Simulation summary

GFN1-xTB (tight binding) run on Ag8Al (space group I4/mmm) (remark: without LO-TO splitting) finished: highest Γ-point phonon frequency = 164 cm-1